r²SCAN gives Ta3NbO4(AsO4)4 in P21 a mean atomic volume of 15.1 Å3/atom.

r²SCAN+rVV10 gives AsHgInSe in R3m, rhombohedral a mean atomic volume of 28.5 Å3/atom.